Computed values

Crystal	Symmetry	Theory	Result
CsPdScCl6	P312	r2SCAN+rVV10	mean electron mass 12.00 m_e
C7H15ClN2O	P21	r2SCAN+rVV10	electron mass (at 15° from a) 2.6 m_e; electron mass (at 15° from the normal to the ab plane) 4.1 m_e; electron mass (along b) 4.6 m_e
InSe (indium monoselenide)	I4/mmm	DFT-r2SCAN	permittivity at 633 nm (ε1) 24; permittivity at 633 nm (ε2) 12
YSc3(BO3)4	P-1	r2SCAN+SOC	valence spin splitting 0.00 meV; valence spin splitting coefficient α 0.00 eV Å; conduction spin splitting 0.00 meV; conduction spin splitting coefficient α 0.00 eV Å
CsPbCrF6	Imma	r2SCAN+U	net moment 0.0 μB/atom
Ti3NbIn	Cmcm	DFT-r2SCAN	net moment 0.4 μB/atom
Y5Ru4Rh	P4/mmm	DFT-r2SCAN	absorption of a small sphere in water (400 to 700 nm) 20 μm²/μm³; absorption of a small sphere in water (700 to 1350 nm) 8.2 μm²/μm³
AgZnGa2	C2/c	DFT-r2SCAN	plasma frequency 6.84 eV; rms Fermi velocity 10.7 ×10⁵ m/s; resistivity times mean free path 12.1 ×10⁻¹⁶ Ω m²; lowest plasma frequency 6.11 eV; highest plasma frequency 7.51 eV; resistivity times mean free path along best axis 10.8 ×10⁻¹⁶ Ω m²
Cu4Ag	P4/nmm	DFT-r2SCAN	absorption of a small sphere in water (400 to 700 nm) 29 μm²/μm³; absorption of a small sphere in water (700 to 1350 nm) 1.1 μm²/μm³
AuSb4Te7	P-3m1	r2SCAN+rVV10	volume 31 Å³/atom
CsAg2I3	Pnma	r2SCAN+rVV10	shear modulus 6.0 GPa; Young's modulus 15.8 GPa; Poisson ratio 0.32; density 5.24 g/cm³; hydrostatic bulk modulus 13.5 GPa; universal anisotropy index 0.99
PdCu6Ga	P-6m2	DFT-r2SCAN	width of hyperbolic range 0.00 eV; mean interband ε2 from 800 to 2500 nm 45